First-principles data

r2SCAN predicts that Rh5Cu5B2 (F-43m) has an absorption of a small sphere in water (400 to 700 nm) of 13 μm²/μm³ and an absorption of a small sphere in water (700 to 1350 nm) of 3.7 μm²/μm³.
r2SCAN gives Ca2Pt3Sn (R-3m) an absorption of a small sphere in water (400 to 700 nm) of 25 μm²/μm³ and an absorption of a small sphere in water (700 to 1350 nm) of 4.5 μm²/μm³.
r2SCAN predicts that MgZr3PdPt2In2 (Amm2) has an absorption of a small sphere in water (400 to 700 nm) of 15 μm²/μm³ and an absorption of a small sphere in water (700 to 1350 nm) of 3.9 μm²/μm³.
r²SCAN+rVV10 gives Ba2NiAs3 (Fmmm) an absorption of a small sphere in water (400 to 700 nm) of 18 μm²/μm³ and an absorption of a small sphere in water (700 to 1350 nm) of 6.8 μm²/μm³.